We ran MACE-MPA-0 (machine-learned potential) on a neutral missing gallium atom in AlGaMgO₄ (space group R3m, no. 160) (28 atoms per supercell, pure elements as reference) and found that its E_form is 7.41 eV. When the neutral niobium self-interstitial in BaTaNb₂O₆ (space group Amm2, no. 38) (30 atoms per supercell, pure elements as reference) is calculated with MACE-MPA-0 (machine-learned potential), the E_form is 1.38 eV. We ran DFT-PBEsol on a neutral missing nitrogen atom in Nb₂CN (space group Pmm2, no. 25) (32 atoms per supercell, pure elements as reference) and found that its E_form is 3.55 eV. When a neutral Ga vacancy in In3GaP4 (space group P-4m2) (under +1.6% of biaxial strain in the (001) plane (on the ordered crystal's own axes), 32-atom cell, from the pure elements) is calculated with PBEsol+D3 (remark: doubtful: it includes the strain energy of another functional's geometry), the E_form is 4.27 eV.